We ran r²SCAN+rVV10 on AgInSnSe₄ in #82 and found that its G-modulus is 13 GPa and its tensile modulus is 34 GPa.
We ran r2SCAN on Na6OTe2 in Fm-3m and found that its bulk elastic modulus is 21 GPa.
When NaSrB₁₂ in #225 is calculated with r2SCAN, the E_form is -0.31 eV atom⁻¹.
When Te₂SeO₇ in #31 is calculated with HSEsol, the average volume per atom is 15.4 A^3/atom.
When Sr9Sn3N2 in P-3m1 is calculated with r2SCAN, the maximum local moment m_max is 0.02 μ_B, the μ_0M is 0.02 T and the magnitude of the spin polarization at the Fermi level is 25 %.
When double perovskite Sr₂LaBiO₆ is calculated with r2SCAN, the G-modulus is 53 GPa and the tensile modulus is 139 GPa.
When the (310) facet of Ti₃MoN₄ in #221 is calculated with r2SCAN, the γ_surf is 1.70 J/m².
We ran strained cells' stresses (r²SCAN+rVV10) on CaHgO₂ in #166 (temperature: 300, bands: hse06, carriers: electrons, doping: 19) and found that its AMSET input longitudinal modulus is 100 GPa.
When Cs2RuCl6 in Fm-3m is calculated with HSE06, the theoretical minimum direct energy gap is 1.74 eV.
We ran r²SCAN+rVV10 on Zn₂Si₂SbAs₃ in #5 and found that its calculated density is 4.89 g cm⁻³, its formation energy with respect to competing phases is 30 meV atom⁻¹ and its cohesive energy E_c is 3.30 eV atom⁻¹.
When the (110) facet of La₂InGe₂ in #127 is calculated with r²SCAN+rVV10, the γ_surf is 1.06 J/m².
When CaLaFeSnO₆ in #4 is calculated with r²SCAN+U, the G-modulus is 79 GPa and the tensile modulus is 206 GPa.